We ran PBEsol on BiSb3S6 (P21/m) and found that its mean nearest-neighbor distance d$_{NN}$(S) is 2.584 Å.
We ran PBEsol on AgZnPSO$_3$ (P1, #1) and found that its mean nearest-neighbor distance d$_{NN}$(S) is 2.098 Å.
We ran r2SCAN+rVV10 on NiC$_2$N$_2$S$_2$ (C2/m, #12) and found that its mean nearest-neighbor distance d$_{NN}$(S) is 1.637 Å.
When Cu$_4$C$_4$N$_4$Se$_3$S (Cm, #8) is calculated with HSE06, the mean nearest-neighbor distance d$_{NN}$(S) is 1.659 Å and the mean nearest-neighbor distance d$_{NN}$(Se) is 1.818 Å.
When SrBi$_2$HfS$_5$O (P1, #1) is calculated with r2SCAN, the mean nearest-neighbor distance d$_{NN}$(S) is 2.557 Å.
We ran r2SCAN on Cd$_2$Ga$_8$Sb$_8$TeS (Pm, #6) and found that its mean nearest-neighbor distance d$_{NN}$(S) is 2.334 Å and its mean nearest-neighbor distance d$_{NN}$(Te) is 2.620 Å.
We ran PBEsol on Eu$_2$Se$_3$S (Imm2, #44) and found that its mean nearest-neighbor distance d$_{NN}$(S) is 2.239 Å.
When SbS2 (C2/m) is calculated with HSE06+D3, the mean nearest-neighbor distance d$_{NN}$(S) is 2.248 Å.